DFT results

cubic ordered K₁.₇₅Li₀.₂₅O [P4̄3m]
functional: MACE-MPA-0 (machine-learned potential)
remark: doubtful: the cell and its end members may not have kept one structure
energy relative to the composition-weighted average of Li₂O and K₂O in their Fm3̄m forms: 109.3 meV atom⁻¹

cubic ordered K₁.₂₅Li₀.₇₅O [P4̄3m]
functional: GGA-PBEsol
remark: doubtful: the cell and its end members may not have kept one structure
energy relative to the composition-weighted average of Li₂O and K₂O in their Fm3̄m forms: 306.0 meV atom⁻¹